First-principles data

Compound & Symmetry & Method & Remark & Total energy with respect to the P42/mnm-ordered phase [meV/atom] \\
\hline
magnesium ditantalate (MgTa$_{2}$O$_{6}$) & P$\bar{4}$2$_{1}$m & LDA & doubtful: it includes the strain energy of another functional's geometry & 24.98 \\
Cr$_{2}$O$_{6}$V & Cmmm & PBE & doubtful: it includes the strain energy of another functional's geometry & 1.727 \\